* Sc2Hf3N4 (space group P-3m1), (10-11) surface, 8.1 Å film: DFT-PBEsol surface energy γ 2.40 J/m2
* CmCd3O4 (space group #221): DFT-r2SCAN cell volume per atom 14.4 Å^3/atom
* CaBi2O4 (space group C2/m), Zr substituting for Bi, 1 in 8: DFT-r2SCAN computed largest energy gap near the Fermi level 1.870 eV, computed energy separation between the highest filled and lowest empty states 0.000 eV
* LaBiO3 (100) surface (space group #62), 12.9 Å film: DFT-r2SCAN surface energy γ 0.75 J/m2
* Ba5CrN5 (space group #12), La dopant on a Ba site (site 2 of 4), 1 in 20: r²SCAN+rVV10 M_tot per cell 1 μB, maximum local spin moment 0.042 μB
* ordered Sn0.375Ge0.0625Si0.5625 (space group #8), P dopant on a Si site (site 8 of 9), 1 in 27: vdW-DF3-opt2 (remark: doubtful: it includes the strain energy of another functional's geometry) ΔE_sub 0.35 eV
* TaW2SnS8 (space group #44): rVV10 density of states within about 0.4 eV of the Fermi energy 0.230 states/eV per atom
* C14 TiZn2: DFT-r2SCAN magnetic moment 0.46 μB per atom
* BaGe2 (space group P4332): DFT-HSE06 heat of formation -0.53 eV/atom
* Rb2PdPtO4 (010) surface (space group #38), 4.9 Å film: DFT-r2SCAN work function 3.02 eV
* NbCoAl (010) surface (space group #62), 7.7 Å film: HSEsol (remark: doubtful: it includes the strain energy of another functional's geometry) surface energy γ 2.40 J/m2
* Ba4Cu2O4IClBr2 (space group #38): DFT-PBEsol (remark: doubtful: it relaxed to a cell whose proportions differ from the given one's by over 8%) heat of formation -2.02 eV/atom